Crystal; Space group; Theory; net magnetization [μB per atom]
K8(BO3)2(O2); No. 12; r2SCAN+rVV10; 0.00
Pd2OCl2; No. 141; HSE06 hybrid DFT; 0.00
TiVB2P; No. 160; r2SCAN meta-GGA; 0.00
Li3FeF6; R-3; HSE06 hybrid DFT; 0.00